Calculated properties

low-density a-InGaZnO$_4$ model with ρ = 5.53 g·cm⁻³, Ga atom (bonded to 4 O; 3.05 Å from the defect) at interstitial H (charge +1; as a hydroxyl; nearest metals In at 2.6 Å, In at 2.6 Å, Zn at 2.8 Å, Ga at 3.0 Å and Ga at 3.0 Å) | DFT-r2SCAN (remark: not checked against measurements; a learned potential made the glass; without the cell's charged background, about 0.2 eV higher per unit of positive charge; with the core hole its sign may differ) | Ga 1s BE shift (initial state only) vs. mean Ga BE of the defect-free film: -0.40 eV | initial-state Ga 1s core-level binding energy shift relative to the same atom in the defect-free structure: 0.08 eV
the gas-phase dissociative electron attachment e⁻ + RhOBr → RhBr + O⁻ | PBE0-D3(BJ)//ωB97X-D3(BJ) (remark: not checked against measurements) | thermochemical reaction threshold ΔE(0 K): 2.32 eV
In at the fcc Cu Σ5 (210)[001] symmetric tilt GB, areal solute density 1/0.86 nm⁻² | RPBE (remark: the same calculation in r2SCAN missed its lab check) | segregation energy at the most stable site, relative to a substitutional site in bulk Cu (negative = favorable segregation): -0.72 eV
gaseous ZrCp(NH2), name: amido(cyclopentadienyl)zirconium | B2GP-PLYP-D3(BJ)//ωB97X-D3(BJ) (remark: not checked against measurements) | IP_vert: 5.74 eV | AIE: 5.72 eV | vertical electron affinity (VEA): 0.16 eV